First-principles data

Cu_2 on unpassivated Ge(100) p(2×2) (buckled-dimer reconstruction), prior to any reaction with the substrate
functional: GGA-PBEsol
remark: the same calculation in r2SCAN+rVV10 missed its lab check; an atom lies within the surface
energy of the heaped or upright form less the flat-lying form: 0.67 eV

Al4/Al(111), prior to any reaction with the substrate
functional: r2SCAN+rVV10
remark: this method missed its lab check
energy of the heaped or upright form less the flat-lying form: 0.51 eV

cluster of 2 Rh atoms on TiN(111) where the next N layer is replaced in full by O, prior to any reaction with the substrate
functional: GGA-PBEsol
remark: the same calculation in r2SCAN+rVV10 missed its lab check; rests on an intact structure that is metastable against reacting with the surface; an idealized termination
energy of the heaped or upright form less the flat-lying form: 1.12 eV

cluster of 2 Cu atoms on a single layer of 1T-HfS2, prior to any reaction with the substrate
functional: HSE06+D3(BJ)//r2SCAN+rVV10
remark: the same calculation in r2SCAN+rVV10 missed its lab check; the program warned about an electronic state
energy of the heaped or upright form less the flat-lying form: 0.77 eV

Ti5/Ti(0001), prior to any reaction with the substrate
functional: r2SCAN+rVV10
remark: this method missed its lab check; the slab's magnetism may be an artefact; its magnetic state differs between methods
energy of the heaped or upright form less the flat-lying form: 1.30 eV

clean AlN(10-10) surface with an adsorbed Ir_4 cluster, prior to any reaction with the substrate
functional: rev-vdW-DF2
remark: the same calculation in r2SCAN+rVV10 missed its lab check; a larger cell may hold a lower, longer shape; the flat form isn't level
energy of the heaped or upright form less the flat-lying form: 0.54 eV

adsorbed zinc cluster of 2 atoms on clean monoclinic HfO2(-111), prior to any reaction with the substrate
functional: r2SCAN+rVV10
remark: this method missed its lab check
energy of the heaped or upright form less the flat-lying form: 0.26 eV

4-atom cluster of iridium on an α-cristobalite SiO2(101) slab terminated with 4.9 single silanols nm⁻², prior to any reaction with the substrate
functional: GGA-PBEsol
remark: the same calculation in r2SCAN+rVV10 missed its lab check; may include a change of the surface itself; rests on an intact structure that is metastable against reacting with the surface; the flat form isn't level
energy of the heaped or upright form less the flat-lying form: -0.28 eV

Cu_5 supported on the 0.5 ML (2×1) phase of O chemisorbed in the threefold hollows of W(110), prior to any reaction with the substrate
functional: GGA-PBEsol
remark: the same calculation in r2SCAN+rVV10 missed its lab check; a larger cell may hold a lower, longer shape; rests on an intact structure that is metastable against reacting with the surface
energy of the heaped or upright form less the flat-lying form: 0.16 eV

adsorbed ruthenium cluster of 6 atoms on the clean Ta-terminated θ-TaN(0001) surface, prior to any reaction with the substrate
functional: GGA-PBEsol
remark: the same calculation in r2SCAN+rVV10 missed its lab check
energy of the heaped or upright form less the flat-lying form: 3.54 eV

Rh_3 adsorbed on a 2D h-BN monolayer, prior to any reaction with the substrate
functional: rev-vdW-DF2
remark: the same calculation in r2SCAN+rVV10 missed its lab check
energy of the heaped or upright form less the flat-lying form: -0.33 eV

Ta5 cluster adsorbed on clean alpha-Al2O3(0001), prior to any reaction with the substrate
functional: r2SCAN+rVV10
remark: this method missed its lab check; the flat form isn't level
energy of the heaped or upright form less the flat-lying form: 0.02 eV

a 5-atom Rh cluster on bare RuO2(110), unreacted with the surface
functional: r2SCAN+rVV10
remark: this method missed its lab check; the slab's magnetism may be an artefact
energy of the heaped or upright form less the flat-lying form: -1.07 eV

Ir_2 on clean β-Si3N4(0001), prior to any reaction with the substrate
functional: GGA-PBEsol
remark: the same calculation in r2SCAN+rVV10 missed its lab check; the surface is metastable, as it has a lower form
energy of the heaped or upright form less the flat-lying form: 4.73 eV

clean InP(110) surface with an adsorbed Cu_5 cluster, prior to any reaction with the substrate
functional: rev-vdW-DF2
remark: the same calculation in r2SCAN+rVV10 missed its lab check; may include a change of the surface itself; an atom lies within the surface; rests on an intact structure that is metastable against reacting with the surface
energy of the heaped or upright form less the flat-lying form: -0.26 eV

W cluster with 6 atoms on Rh(111), prior to any reaction with the substrate
functional: r2SCAN+rVV10
remark: this method missed its lab check; a larger cell may hold a lower, longer shape; the program warned about an electronic state; the slab's magnetism may be an artefact
energy of the heaped or upright form less the flat-lying form: 0.59 eV

5-atom Sb cluster on the bare (001) surface of tetragonal, β-Mo2N-type W2N, prior to any reaction with the substrate
functional: r2SCAN+rVV10
remark: this method missed its lab check; the slab's magnetism may be an artefact; the surface is metastable, as it has a lower form
energy of the heaped or upright form less the flat-lying form: 4.18 eV

Ag_4/ML-WSe2 (ML = monolayer), prior to any reaction with the substrate
functional: r2SCAN+rVV10
remark: this method missed its lab check; the flat form may be barely stable, or a saddle
energy of the heaped or upright form less the flat-lying form: -0.14 eV

clean GaAs(110) surface with an adsorbed Al_4 cluster, prior to any reaction with the substrate
functional: GGA-PBEsol
remark: the same calculation in r2SCAN+rVV10 missed its lab check; may include a change of the surface itself; the flat form isn't level
energy of the heaped or upright form less the flat-lying form: 0.01 eV

clean GaN(10-10) surface with an adsorbed Mn_5 cluster, prior to any reaction with the substrate
functional: GGA-PBEsol
remark: the same calculation in r2SCAN+rVV10 missed its lab check
energy of the heaped or upright form less the flat-lying form: 0.84 eV

a 2-atom Ru cluster on Pt(111), unreacted with the surface
functional: GGA-PBEsol
remark: the same calculation in r2SCAN+rVV10 missed its lab check; its magnetic state differs between methods
energy of the heaped or upright form less the flat-lying form: 2.37 eV

4-atom Cu cluster on bare Si0.5Ge0.5(100), with buckled dimers (p(2×2)), prior to any reaction with the substrate
functional: rev-vdW-DF2
remark: the same calculation in r2SCAN+rVV10 missed its lab check; an atom lies within the surface
energy of the heaped or upright form less the flat-lying form: 0.26 eV

Pt_5/ML-MoS2 (ML = monolayer), prior to any reaction with the substrate
functional: r2SCAN+rVV10
remark: this method missed its lab check
energy of the heaped or upright form less the flat-lying form: -1.24 eV

Ag cluster with 5 atoms on Mo(110), prior to any reaction with the substrate
functional: GGA-PBEsol
remark: the same calculation in r2SCAN+rVV10 missed its lab check
energy of the heaped or upright form less the flat-lying form: 0.98 eV

Ta 2-mer on Si(111) with a complete CH3 termination of one CH3 on every top Si atom, prior to any reaction with the substrate
functional: rev-vdW-DF2
remark: the same calculation in r2SCAN+rVV10 missed its lab check; may include a change of the surface itself; rests on an intact structure that is metastable against reacting with the surface; a lower structure may have been missed
energy of the heaped or upright form less the flat-lying form: -0.33 eV

a 4-atom Mo cluster on monolayer 1T-SnS2, unreacted with the surface
functional: HSE06+D3(BJ)//r2SCAN+rVV10
remark: the same calculation in r2SCAN+rVV10 missed its lab check; rests on an intact structure that is metastable against reacting with the surface; the program warned about an electronic state; the flat form isn't level
energy of the heaped or upright form less the flat-lying form: -0.94 eV

Ag6/Ag(111), prior to any reaction with the substrate
functional: GGA-PBEsol
remark: the same calculation in r2SCAN+rVV10 missed its lab check
energy of the heaped or upright form less the flat-lying form: 0.30 eV

Rh6 cluster adsorbed on clean alpha-MoO3(010), prior to any reaction with the substrate
functional: rev-vdW-DF2
remark: the same calculation in r2SCAN+rVV10 missed its lab check; an atom lies within the surface
energy of the heaped or upright form less the flat-lying form: 0.29 eV

Ta cluster with 5 atoms on Ru(0001), prior to any reaction with the substrate
functional: RPBE
remark: the same calculation in r2SCAN+rVV10 missed its lab check
energy of the heaped or upright form less the flat-lying form: 1.20 eV

clean TiC(100) surface with an adsorbed Ta_3 cluster, prior to any reaction with the substrate
functional: r2SCAN+rVV10
remark: this method missed its lab check; rests on an intact structure that is metastable against reacting with the surface
energy of the heaped or upright form less the flat-lying form: 3.00 eV

adsorbed ruthenium cluster of 4 atoms on clean monoclinic ZrO2(-111), prior to any reaction with the substrate
functional: GGA-PBEsol
remark: the same calculation in r2SCAN+rVV10 missed its lab check
energy of the heaped or upright form less the flat-lying form: -0.11 eV

Ti_2/Gr, prior to any reaction with the substrate
functional: rev-vdW-DF2
remark: the same calculation in r2SCAN+rVV10 missed its lab check
energy of the heaped or upright form less the flat-lying form: 1.32 eV